DFT results

HISS gives Fe2Sc4SiGe3 (space group Cm) (remark: doubtful: it includes the strain energy of another functional's geometry) a mixing enthalpy with respect to Immm FeSc₂Si₂ and Immm FeSc₂Ge₂ of -55.16 meV per atom.